Simulation summary

LDA run on Cs2RuCl5Br (I4mm), neutral Ru vacancy, 36-atom cell finished: D(E) averaged from about 0.4 eV below to about 0.4 eV above E_F = 0.462 states/eV per atom, spin polarization near the Fermi level = -68.39 %, total spin magnetic moment of the cell = 6.006 μB, maximum local spin moment = 1.360 μB
CAM-B3LYP run on K2PdF3Cl (Amm2, orthorhombic) finished: theoretical maximum gap around the Fermi energy = 6.650 eV, theoretical energy gap between occupied and unoccupied states = 6.650 eV
EAM (force field) run on Pt5NiCu4 (P4/mmm, tetragonal), (110) slab, 7.7 Å film finished: surface energy γ = 2.48 J m⁻²
DSH run on Na2ZrGe2SO6 (P1, triclinic), far pair finished: theoretical maximum gap around the Fermi energy = 6.309 eV, theoretical energy gap between occupied and unoccupied states = 6.309 eV
GGA-PBEsol run on V2CdBr6, neutral missing bromine atom (Va(Br)) (next to 3 V) in a sheet, 27-atom cell (remark: not the ground state) finished: electron affinity = 3.59 eV
PBEsol+DMFT run on MnAu3 (I4/mmm, tetragonal), (100) slab, 4.0 Å film finished: largest screened d-shell local moment in the paramagnetic phase = 4.065 μB, maximum instantaneous local moment of a d shell = 4.126 μB
r²SCAN run on TiNbWAl (P4mm, tetragonal) finished: a-axis length = 3.277 Å, lattice constant c = 6.134 Å, calculated density = 8.866 g/cm³, mean nearest-neighbor separation = 2.757 Å, shortest interatomic distance d_min = 2.736 Å
r²SCAN run on Zr5Ga2Sb (Fmmm, orthorhombic) finished: a-axis length = 10.27 Å, cell length b = 10.28 Å, lattice constant c = 12.63 Å
HSE run on La4InTe3 (I4/mmm, tetragonal), (100) slab, 12.8 Å film finished: vacuum work function = 3.10 eV
OFR2 run on BaRhIrSn2 (P4/nmm, tetragonal) finished: D(E) averaged from about 0.4 eV below to about 0.4 eV above E_F = 0.677 states/eV per atom
TM run on In3B3P5As (P3m1), Al substituting for In (site 2 of 3), 1 in 9 (remark: doubtful: it includes the strain energy of another functional's geometry) finished: substitutional energy = -1.36 eV
r²SCAN run on Sc2MnNi3 (P63/mmc) finished: D(E) averaged from about 0.4 eV below to about 0.4 eV above E_F = 0.653 states/eV per atom, spin polarization near the Fermi level = -17.03 %, maximum local spin moment = 3.437 μB
BEEF-vdW run on Pd4Cu (Fmmm, orthorhombic) finished: mean atomic volume = 15.1 Å3/atom
HISS run on AgCuF6 (R-3), (11-20) surface, 7.9 Å film finished: theoretical minimum vertical band gap = 2.204 eV, maximum local spin moment = 0.111 μB
GGA-PBEsol run on TaCo4Ga3 (I4/mmm, tetragonal), (100) slab, 10.2 Å film finished: D(E) averaged from about 0.2 eV below to about 0.2 eV above E_F = 0.631 states/eV per atom, spin polarization near the Fermi level = 13.22 %, maximum local spin moment = 0.264 μB
GGA-PBEsol run on Sr2Rh (Fm-3m, cubic), (110) slab, 10.2 Å film finished: surface energy γ = 0.62 J m⁻²